Computed values

[PBE0-D3(BJ)/SMD//B3LYP-D4] the aqueous cleavage of the In-P bond of In(OH)2(H2O)-PH2 (a cluster model of InP) by acid hydrolysis with H3O⁺, 2 further explicit waters, etchant at 1 mol/L, hydrolysis (remark: this method missed its lab check; includes the metal's uptake of water; the metal may hold too few waters): Gibbs energy of the reactant complex relative to the separated reactants (25 °C) = -41.5 kJ/mol, Gibbs energy of the first transition state relative to the separated reactants (3 H transfers, 25 °C) = 30.6 kJ/mol, Gibbs energy of the intermediate relative to the separated reactants (with the bond whole and no new group other than water on the metal, 25 °C) = -5.5 kJ/mol, Gibbs energy of the second transition state relative to the separated reactants (In-P breaks, 25 °C) = 12.5 kJ/mol, Gibbs energy of the product complex relative to the separated reactants (25 °C) = -2.0 kJ/mol